Simulation summary

[LDA] RbNa2Au3BiSb (space group R3m): enthalpy of mixing ΔH_mix from the R-3m end members RbNa2Au3Bi2 and RbNa2Au3Sb2 = 1.544 meV/atom
[r²SCAN] Nb2Ni3Si (space group P63/mmc): N(E) within ~0.4 eV of EF = 1.219 states/eV per atom
[MS0] HgZn4S3Se2 (space group Imm2): mh* (harmonic average over directions) = 0.322 mₑ
[HSE06] Mg2BiN (space group R-3m), (11-20) surface, 4.9 Å film: calculated band gap = 0.00 eV
[r2SCAN+SOC] Sc2NbSi2 (space group P4/mbm), W atom occupying a Nb lattice site (W_Nb), on 1 of 6 sublattice sites: N(E) within ~0.4 eV of EF = 0.722 states/eV per atom
[r²SCAN] Fr3OI (space group P6_3/mmc), N atom occupying an O lattice site (N_O), on 1 of 6 sublattice sites: total spin moment ms of the cell = 0.999 μB, maximum site-projected spin moment = 0.613 μB
[PBEsol] MgRh2 (space group P6_3/mmc): bulk modulus K = 172 GPa
[r²SCAN] Y7Rh3 (space group P6_3mc), neutral O interstitial (O_i), 40-atom host supercell: N(E) within ~0.4 eV of EF = 0.967 states/eV per atom
[PBEsol] La2PtPd5 (space group Pbam), Co substituting for Pt, 1 in 4: substitution energy = 2.13 eV
[vdW-DF2] WRuNi2 (space group I-4m2), Fe atom occupying a Ru lattice site (Fe_Ru), on 1 of 8 sublattice sites: N(E) within ~0.4 eV of EF = 0.979 states/eV per atom, spin polarization ratio near the Fermi energy = -3.50 %, total spin moment ms of the cell = 0.951 μB, maximum site-projected spin moment = 1.129 μB
[PBEsol] CdSnAs2 (space group P-4m2): average volume per atom = 28.0 Å³/atom
[r²SCAN] CrTi2ZrN4 (space group P4/mmm), neutral Ti-on-Zr antisite defect (Ti_Zr), 32-atom host supercell: mean radial displacement of the defect's first coordination shell (positive outward) = -0.052 Å, maximum host-atom displacement Δr_max = 0.061 Å
[PBEsol] ZnInPS (space group R3m), Cd substituting for Zn, 1 in 7: substitution energy = 0.10 eV
[r2SCAN+SOC] LaPdCuSn2 (space group P21/m), (010) surface, 6.7 Å film: electron work function = 3.98 eV
[r²SCAN] V3W3Cr2 (010) (space group Immm), film thickness 4.3 Å: electron work function = 4.72 eV
[LDA] ZrTi2WN2 (010) (space group Amm2), film thickness 13.8 Å: N(E) within ~0.2 eV of EF = 0.753 states/eV per atom
[GAM] CoNi2Sn4 (space group C2/m) (remark: doubtful: it includes the strain energy of another functional's geometry): formation energy per atom = -0.09 eV per atom
[HSE06] FePd2Zn, slab cut parallel to the (110) plane, thickness ≈ 8 Å, Ga substituted for the outermost Zn: calculated band gap = 0.00 eV
[r²SCAN] Rh2Co3Ni (11-20) (space group P3m1), film thickness 5.1 Å: calculated band gap = 0.00 eV
[HSE06] Mg4La2PtAg (space group Amm2), (110) surface, 3.9 Å film: N(E) within ~0.2 eV of EF = 0.704 states/eV per atom
[PBEsol+DMFT] NbCo4Ni (space group F-43m), neutral Nb-on-Ni antisite defect (Nb_Ni), 24-atom host supercell: maximum long-time d-shell magnetic moment in the paramagnetic phase = 0.408 μB, maximum short-time (τ = 0) d-shell moment = 1.755 μB
[HSE06] La2Pd6Sn (10-11) (space group P-3m1), film thickness 15.4 Å (remark: doubtful: it includes the strain energy of another functional's geometry): specific surface energy = 1.09 J m-2
[PBEsol] CaNbRh2, slab cut parallel to the (110) plane, ~9 Å thick, indexed on the ordered crystal's axes, outermost Ca replaced by Li: N(E) within ~0.2 eV of EF = 0.979 states/eV per atom
[PBEsol] Co2Pd3Mn4 (space group C2/m): N(E) within ~0.4 eV of EF = 1.224 states/eV per atom, spin polarization ratio near the Fermi energy = 21.92 %, maximum site-projected spin moment = 3.216 μB
[HSEsol] PtSe2 (space group R-3m), 2D sheet, 3-layer stack (remark: doubtful: this k-mesh is coarse for a metal): CBM depth below vacuum = 4.51 eV
[PBEsol] NiCu2 (space group P-3m1), neutral Ni-site vacancy (V_Ni), supercell size: 27 atoms, chemical potential limit: Cu-rich: formation enthalpy = 1.76 eV
[HSE06] Ru2B3 (space group P63/mmc), Ta substituting for Ru, 1 in 16: substitution energy = 0.68 eV
[mTASK] Fe3Ni20B6 (space group Fm-3m): N(E) within ~0.4 eV of EF = 0.600 states/eV per atom, spin polarization ratio near the Fermi energy = -39.53 %, maximum site-projected spin moment = 3.622 μB
[HISS] bcc V, Co substitutional (Co_V), 6.25% Co doping: N(E) within ~0.4 eV of EF = 1.018 states/eV per atom
[PBEsol] Hf3SiC (space group Cmcm), neutral C vacancy, 30-atom cell: N(E) within ~0.4 eV of EF = 0.563 states/eV per atom
[HSE06] Hf2Ti3CN4 (110) (space group I4mm), film thickness 6.5 Å: N(E) within ~0.2 eV of EF = 0.271 states/eV per atom
[r2SCAN+SOC] Y3CBi (space group P6_3/mmc): N(E) within ~0.2 eV of EF = 0.983 states/eV per atom